Calculated properties

Formula; Space group; Method; Result
Pt2NiSn; I4/mmm; r2SCAN; "Im ε_inter at ħω = 0.5 eV 109; Im ε_inter at ħω = 0.75 eV 46; Im ε_inter at ħω = 1 eV 33; Im ε_inter at ħω = 1.25 eV 32; Im ε_inter at ħω = 1.5 eV 32; Im ε_inter at ħω = 2 eV 19"
SrYAg10; Pmmm; r2SCAN; "unscreened free-carrier plasma energy ħω_p 5.27 eV; minimum Drude plasma frequency over polarization directions 4.12 eV; energy of the lowest plasmon mode 7.73 eV; localized surface plasmon resonance quality factor −ε_1/ε_2 at 633 nm 1.9; solar absorptivity of the opaque material 23 %; luminous transmittance T_lum for a 10 nm thin film 49 %"
Heusler ScNi2In; -; r2SCAN; "Im ε_inter at ħω = 3 eV 10; Im ε_inter at ħω = 5 eV 8.6"
MnRh5Zn4; P4/mmm; r2SCAN; magnetization M 0.00 μB/atom